- cleavage of the Si–O bond by aqueous OH⁻ in the Si(OSiH₃)(OH)₂-OSiH₃ cluster model of SiO₂, 6 extra explicit H2O, [etchant] = 1 M, associative pathway: LC-ωPBE-D3(BJ)/SMD//B3LYP-D4 (remark: this method missed its lab check) Gibbs energy barrier at 25 °C (largest rise from the reactants or any minimum reached first) 68.4 kJ/mol, log10 of the Eyring rate per bond in s⁻¹ (25 °C, 1 mol/L of etchant) 0.8
- the aqueous cleavage of the Ge-O bond of Ge(SiH3)3-OH (a cluster model of SiGe) by F⁻, 3 further explicit waters, etchant at 1 mol/L, associative path: ωB97M-V/C-PCM//B3LYP-D4 (remark: this method missed its lab check; rough, as its top isn't a saddle) Gibbs energy barrier at 25 °C (largest rise from the reactants or any minimum reached first) 75.6 kJ/mol, log10 of the Eyring rate per bond in s⁻¹ (25 °C, 1 mol/L of etchant) -0.5